extra Ni atom in phosphosilicate glass with one P to eight Si, charge -1, Fermi level at the gap centre, ⟨lowest-energy site⟩ averaged over the simulation cells; r2SCAN+rVV10 on r2SCAN geometries (remark: not checked against measurements; the glass is a bond-switching model); heat of solution relative to bulk Ni: 3.32 eV; solution energy relative to a free Ni atom: -1.52 eV
Al$_{3}$Nb [I4/mmm], sulfur trapped by the aluminum vacancy, lowest-energy Al site, S coordinated by 4 Nb and 8 Al, vacancy formation energy included, S from H$_{2}$S releasing H$_{2}$, Al referenced to the pure element; RPBE on rescaled r2SCAN geometries (remark: not checked against measurements); solution energy without ZPE correction: 2.18 eV; solution energy with zero-point vibrational energy (ZPVE) evaluated at the r2SCAN level: 2.09 eV